Computed values

We ran DFT-r2SCAN on interstitial Ir in amorphous Si4O5N2 (charge state +3, ground-state site in each structural model, averaged over models) (remark: this method missed its lab check; a learned potential made the glass) and found that its distance from Ir to its nearest atom is 1.86 Å.
We ran DFT-r2SCAN on an extra Ir atom in OSG (SiCOH) in which one quarter of the bridges are CH2 (charge state 0, ground-state site in each structural model, averaged over models) (remark: this method missed its lab check; the glass is a bond-switching model) and found that its distance from Ir to its nearest atom is 2.04 Å.